First-principles data

Calculations on TiTa3C3Si [Cm, monoclinic] with LDA yield a density of electronic states g(E) within roughly 0.4 eV on either side of the Fermi level of 0.335 states/eV per atom.

Calculations on Ni2PdGe2Si [P4mm, tetragonal] with OFR2 yield a density of electronic states g(E) within roughly 0.4 eV on either side of the Fermi level of 0.442 states/eV per atom.

With PBEsol, we obtain for CoFeSc4Si2Ge2 [Cm, monoclinic] a density of electronic states g(E) within roughly 0.4 eV on either side of the Fermi level of 0.659 states/eV per atom, a G_H of 78.36 GPa, a VRH Young's modulus of 194.1 GPa, a maximum zone-centre phonon frequency ω_max of the modelled cell of 438.3 cm⁻¹, a formation energy referenced to the C2/m phases of Sc2FeSiGe and Sc2CoSiGe of 0.134 meV atom⁻¹ and a Poisson's ratio (Hill) of 0.239.

With PBEsol, we obtain for a Cu substitutional on Ni (site 1 of 3) in In5AgAuNi5 [Cm, monoclinic] (on 1 of 15 sublattice sites) a density of electronic states g(E) within roughly 0.4 eV on either side of the Fermi level of 0.500 states/eV per atom.

Calculations on a Ni substitutional on Co in CoFe5 [P4/mmm, tetragonal] (on 1 of 4 sublattice sites) with r2SCAN yield a density of electronic states g(E) within roughly 0.4 eV on either side of the Fermi level of 0.506 states/eV per atom, a degree of spin polarisation around E_F of -40.16 %, a net magnetic moment of the simulation cell (spin only) of 58.46 μB and a maximum atom-resolved spin moment of 2.804 μB.

Calculations on a neutral Ge vacancy (next to 3 Hf and 6 Rh) in HfRhGe [P31m] (27-atom cell) with PBEsol yield a density of electronic states g(E) within roughly 0.4 eV on either side of the Fermi level of 0.580 states/eV per atom.

With PBEsol, we obtain for a neutral Ag vacancy in Ag4Au5 [I4/mmm, tetragonal] (supercell size: 27 atoms) a density of electronic states g(E) within roughly 0.4 eV on either side of the Fermi level of 0.246 states/eV per atom.

With r2SCAN+SOC, we obtain for a neutral Se-on-Sn antisite in a sheet of TaSn2Se6 (27-atom cell) a density of electronic states g(E) within roughly 0.4 eV on either side of the Fermi level of 0.276 states/eV per atom.

With AM05, we obtain for Sn3Si4C3 [P1, triclinic] a density of electronic states g(E) within roughly 0.4 eV on either side of the Fermi level of 0.204 states/eV per atom.

Calculations on a neutral Ca vacancy in Ca2Cu4GaSi3 [P-4m2] (30-atom cell) with HSE06 yield a density of electronic states g(E) within roughly 0.4 eV on either side of the Fermi level of 0.351 states/eV per atom.

With r2SCAN, we obtain for AgSc3CdMg [I4/mmm, tetragonal] a density of electronic states g(E) within roughly 0.4 eV on either side of the Fermi level of 0.871 states/eV per atom, a G_H of 38.47 GPa, a VRH Young's modulus of 97.35 GPa, a formation energy referenced to the P4/mmm phases of Mg2Sc3Ag and Cd2Sc3Ag of -6.616 meV atom⁻¹, a Poisson's ratio (Hill) of 0.265 and a polycrystalline longitudinal sound velocity of 4.965 km s⁻¹.

Calculations on GaAlIn4As2Sb4 [C222, orthorhombic] with mBEEF yield a density of electronic states g(E) within roughly 0.4 eV on either side of the Fermi level of 0.405 states/eV per atom.

With PBEsol, we obtain for a Pb substitutional on Sn in Sn2Sr [P-3m1, trigonal] (on 1 of 18 sublattice sites) a density of electronic states g(E) within roughly 0.4 eV on either side of the Fermi level of 0.144 states/eV per atom.

With HISS, we obtain for a neutral Ru vacancy in IrRuO4 [I41md, tetragonal] (supercell size: 24 atoms) a density of electronic states g(E) within roughly 0.4 eV on either side of the Fermi level of 0.206 states/eV per atom.

With PBEsol, we obtain for La substituting for Y in Y3Sc2Sb3 [P63/mcm] (5.56% La) a density of electronic states g(E) within roughly 0.4 eV on either side of the Fermi level of 0.822 states/eV per atom.

Calculations on a neutral Ir-on-Al antisite in Hf3IrAu2Al3 [P31m] (27-atom cell) with HSE06 yield a density of electronic states g(E) within roughly 0.4 eV on either side of the Fermi level of 0.453 states/eV per atom.